## AlIn₃N₂P₂ (space group P3m1), neutral Al on the P site (next to 4 In), 32-atom cell
optB88-vdW results
DOS near EF (about ±0.4 eV): 0.067 states/eV per atom

## CsCl-type CaPd (space group Pm3̄m), neutral O at an interstitial site, 32-atom cell
r²SCAN+rVV10 results
DOS near EF (about ±0.4 eV): 0.318 states/eV per atom